| crystal | case | theory | mean distance from N to 4 Si neighbours (for the defect's N) [Å] |
|---|---|---|---|
| 4H-silicon carbide | nearest-neighbor S(C)–N(i) pair, 4H polytype, charge state -1, point group Cs | PBEsol at r2SCAN's lattice | 1.785 |